First-principles data

When cleavage through a sheet of Au on Co sites in the (0001) plane of Co in P63/mmc (4.78 Au per nm² or 1 per 4 primitive cells of the plane, neutral cell, cut between atomic planes 1.98 Å apart) is calculated with r²SCAN+rVV10 on rescaled PBEsol geometries (remark: the same calculation in PBEsol missed its lab check), the relaxed ΔW_sep per Au atom (bulk-to-surface E_seg, negative if embrittling) is -1.22 eV and the relative change in relaxed W_sep vs. the pure crystal is -18.2 %.